DFT results

With HSE06 on r2SCAN geometries, we obtain for an In atom (bonded to 5 O; to 6 O without the defect; 2.20 Å from the defect) at an O vacancy (charge 0; the missing O was bonded to 3 In and 1 Zn; nearest metals In at 1.7 Å, In at 2.2 Å, Zn at 2.3 Å, In at 2.7 Å and Zn at 3.4 Å) in amorphous In-Zn oxide (In:Zn = 2:1) (remark: such values missed their lab check, which had only other elements; a learned potential made the glass; it may ionize in a larger cell) a quadrupole coupling C_Q of ¹¹⁵In of 178 MHz. Calculations on an In atom (bonded to 5 O; 2.68 Å from the defect) (the lower in coupling of 2 such) at interstitial H (charge -1; as a hydroxyl; nearest metals Zn at 2.5 Å, Zn at 2.6 Å, Zn at 2.6 Å, In at 2.7 Å and In at 2.7 Å) in amorphous oxide of In and Zn in the atomic ratio 1:2 with HSE06 on r2SCAN geometries (remark: such values missed their lab check, which had only other elements; a learned potential made the glass; it may ionize in a larger cell; metals trap two of the electrons, and in HSE06 such forms are almost never as stable as charge +1; includes a lasting rearrangement of the glass) yield a quadrupole coupling C_Q of ¹¹⁵In of 263 MHz. Calculations on an In atom (bonded to 5 O; to 6 O without the defect; 2.45 Å from the defect) at an O vacancy holding one H (charge +1; as H on metal; the missing O was bonded to 2 In and 1 Ga; nearest metals In at 1.9 Å, Ga at 2.0 Å, In at 2.5 Å, In at 3.4 Å and In at 3.4 Å) in amorphous oxide of In and Ga in the atomic ratio 2:1 with HSE06 on r2SCAN geometries (remark: such values missed their lab check, which had only other elements; a learned potential made the glass) yield a quadrupole coupling C_Q of ¹¹⁵In of 309 MHz. Calculations on an In atom (bonded to 6 O; 3.62 Å from the defect) (the lower in coupling of 2 such) at interstitial H (charge -1; as H on metal; nearest metals Ga at 1.7 Å, In at 1.9 Å, In at 2.3 Å, Zn at 3.2 Å and Ga at 3.5 Å) in a-InGaZnO (In:Ga:Zn = 3:1:2) with LAK on r2SCAN geometries (remark: such values missed their lab check, which had only other elements; a learned potential made the glass; usually not the lowest form at this charge) yield a quadrupole coupling C_Q of ¹¹⁵In of -286 MHz. With HSE06 on r2SCAN geometries, we obtain for an In atom (bonded to 5 O at 2.09 to 2.21 Å) in amorphous In-Ga oxide (In:Ga = 1:1) (defect-free, quenched sample 5) (remark: such values missed their lab check, which had only other elements; a learned potential made the glass) a quadrupole coupling C_Q of ¹¹⁵In of 88 MHz. With HSE06 on r2SCAN geometries, we obtain for an In atom (bonded to 6 O at 2.04 to 2.30 Å) in a-InGaZnO (In:Ga:Zn = 2:1:2) (quenched structure 5, no defects) (remark: such values missed their lab check, which had only other elements; a learned potential made the glass) a quadrupole coupling C_Q of ¹¹⁵In of -154 MHz. With HSE06 on r2SCAN geometries, we obtain for an In atom (bonded to 6 O at 2.08 to 2.41 Å) in amorphous In-Ga-Zn oxide (In:Ga:Zn = 2:1:3) (defect-free, quenched sample 3) (remark: such values missed their lab check, which had only other elements; a learned potential made the glass) a quadrupole coupling C_Q of ¹¹⁵In of 207 MHz. With LAK on r2SCAN geometries, we obtain for an In atom (neighbours O at 2.04, 2.11, 2.23, 2.23 and 2.36 Å; H at 1.78 Å; nearest metal Ga at 3.09 Å; 1.78 Å from the defect) at interstitial H (charge -1; as H on metal; nearest metals In at 1.8 Å, In at 2.2 Å, Zn at 2.8 Å, In at 3.2 Å and Ga at 3.4 Å) in a-InGaZnO (In:Ga:Zn = 3:2:1) (remark: such values missed their lab check, which had only other elements; a learned potential made the glass; usually not the lowest form at this charge; the sign means little, as η is near 1) a quadrupole coupling C_Q of ¹¹⁵In of -272 MHz and a field-gradient asymmetry η of 1. With HSE06 on r2SCAN geometries, we obtain for an In atom (bonded to 6 O; 3.97 Å from the defect) at interstitial H (charge +1; as a hydroxyl; nearest metals In at 2.7 Å, In at 2.7 Å, In at 2.7 Å, In at 3.2 Å and In at 3.2 Å) in a-InGaZnO (In:Ga:Zn = 10:1:1) (remark: such values missed their lab check, which had only other elements; a learned potential made the glass; the structure isn't a minimum in HSE06) a quadrupole coupling C_Q of ¹¹⁵In of 228 MHz. Calculations on an In atom (bonded to 6 O; 3.97 Å from the defect) at an O vacancy with one H 2.4 Å away (charge -1; as H on metal; the missing O was bonded to 1 In, 1 Ga and 2 Zn; the metals nearest to the vacant site are Zn at 1.5 Å, Zn at 1.6 Å, In at 2.0 Å, Ga at 3.0 Å and Ga at 3.6 Å) in a-InGaZnO (In:Ga:Zn = 1:1:2) with r2SCAN meta-GGA (remark: such values missed their lab check, which had only other elements; a learned potential made the glass; it may ionize in a larger cell; metals trap two of the electrons, and in HSE06 such forms are almost never as stable as charge +1; includes a lasting rearrangement of the glass) yield a quadrupole coupling C_Q of ¹¹⁵In of -250 MHz and a field-gradient asymmetry η of 0.25. With LAK on r2SCAN geometries, we obtain for an In atom (bonded to 6 O; 3.07 Å from the defect) at an O vacancy holding two H (charge 0; as two H on metals; the missing O was bonded to 3 In; nearest metals In at 1.8 Å, In at 2.3 Å, In at 2.4 Å, In at 3.1 Å and In at 3.3 Å) in amorphous In-Zn oxide (In:Zn = 5:1) (remark: such values missed their lab check, which had only other elements; a learned potential made the glass) a quadrupole coupling C_Q of ¹¹⁵In of -150 MHz. With r2SCAN meta-GGA, we obtain for an In atom (bonded to 6 O; to 5 O without the defect; 3.93 Å from the defect) at an O vacancy with one H 2.7 Å away (charge -1; as H on metal; the missing O was bonded to 1 In, 1 Ga and 1 Zn; the metals nearest to the vacant site are Zn at 1.8 Å, In at 1.8 Å, In at 2.8 Å, In at 2.9 Å and Ga at 3.1 Å) in a-InGaZnO (In:Ga:Zn = 4:2:3) (remark: such values missed their lab check, which had only other elements; a learned potential made the glass; metals trap two of the electrons, and in HSE06 such forms are almost never as stable as charge +1) a quadrupole coupling C_Q of ¹¹⁵In of -133 MHz and a field-gradient asymmetry η of 0.45.